Calculated properties

Formula	System	Functional	Remark	Tensile (+) or compressive (−) surface stress along the cell's 5.81 Å axis [N/m]	Surface stress component perpendicular to the 5.81 Å axis (positive in tension) [N/m]	Surface shear stress magnitude along the 5.81 Å cell vector [N/m]
free-standing Al₂O₃(001) (θ parent phase, C2/m, thickness of 6 cation layers)	indexed on a 11.8 × 2.9 × 5.6 Å cell, 2×1 cell, with 3 H2O taken up on each face per 34 Å² cell	r²SCAN+rVV10	not checked against measurements	-0.68	-0.25	0.27